crystal  symmetry  system  method  remark  result
ordered In₂S₀.₅Se₂.₅  C2/m, monoclinic  -  vdW-DF  -  DOS near EF (about ±0.2 eV) 0.106 states/eV per atom
Al₄N₃P  P3m1, trigonal  -  PBEsol  -  DOS near EF (about ±0.2 eV) 0.069 states/eV per atom
MnFe2Ga  Fm-3m  on the lattice of MnFe2Si  PBEsol  -  DOS near EF (about ±0.2 eV) 0.384 states/eV per atom; ⟨vF⟩ 1.650 10⁵ m/s; spin polarisation in the vicinity of the Fermi level 72.35 %; largest local spin magnetic moment μ_spin 2.171 μB
HfPd₃Au₂ intermetallic  Cmmm, orthorhombic  -  HSE06  -  DOS near EF (about ±0.2 eV) 0.265 states/eV per atom
cobalt diantimonide (CoSb₂)  I4/mcm, tetragonal  -  HISS  -  DOS near EF (about ±0.2 eV) 0.628 states/eV per atom
TiNb₂Ga intermetallic  P4₂/mmc, tetragonal  -  r2SCAN  -  DOS near EF (about ±0.2 eV) 1.254 states/eV per atom
Ga₃P₂Bi  P3m1, trigonal  -  LAK  -  DOS near EF (about ±0.2 eV) 0.077 states/eV per atom
Hf2GaC  R-3m  on the lattice of Ti2GaC  PBEsol  -  DOS near EF (about ±0.2 eV) 0.332 states/eV per atom; ⟨vF⟩ 5.576 10⁵ m/s; ħω_p (directional average) 4.929 eV; in-plane Drude plasma frequency 5.415 eV; ħω_p,c 3.773 eV; (ρλ)_avg over directions 13.11 10⁻¹⁶ Ω m²
Hf3ZnAl3Si2  P-62m  -  LDA  -  DOS near EF (about ±0.2 eV) 0.505 states/eV per atom
TiMnCoSn intermetallic  F4̄3m, cubic  +3% equibiaxial strain in (001)  PBEsol  -  DOS near EF (about ±0.2 eV) 0.360 states/eV per atom; ⟨vF⟩ 1.538 10⁵ m/s; E_strained − E_unstrained 26.20 meV per atom; average of the two in-plane principal stresses (tension taken as positive) 9.928 GPa
AlNiP (aluminum nickel phosphide)  P6₃/mmc, hexagonal  -  LDA  -  DOS near EF (about ±0.2 eV) 0.484 states/eV per atom
niobium monoxide (NbO)  Pm3̄m, cubic  +1% [111] uniaxial strain, lateral dimensions fixed  OFR2  -  DOS near EF (about ±0.2 eV) 0.365 states/eV per atom; E_strained − E_unstrained 1.416 meV per atom; applied uniaxial stress (σ > 0 for tension) 4.017 GPa
Ru3CoNi2  Pmmm  on the lattice of Fe3CoNi2  r2SCAN  -  DOS near EF (about ±0.2 eV) 0.974 states/eV per atom; spin polarisation in the vicinity of the Fermi level -7.74 %; largest local spin magnetic moment μ_spin 1.429 μB
TiWSi₂ (titanium tungsten silicide)  Pmn2₁, orthorhombic  -  rSCAN  doubtful: the average over energy may be far from the value at the Fermi level itself, and can even change the other way  DOS near EF (about ±0.2 eV) 0.428 states/eV per atom
Ca₃InO (calcium indium oxide)  Pm3̄m, cubic  P = 4 GPa  rMS-RPBEl  -  DOS near EF (about ±0.2 eV) 0.663 states/eV per atom
CoAl₃ intermetallic  P4/mmm, tetragonal  -  HISS  -  DOS near EF (about ±0.2 eV) 0.282 states/eV per atom; ⟨vF⟩ 8.416 10⁵ m/s; elastic modulus C11 292.8 GPa; elastic modulus C12 54.60 GPa; elastic modulus C13 50.37 GPa; elastic modulus C33 180.1 GPa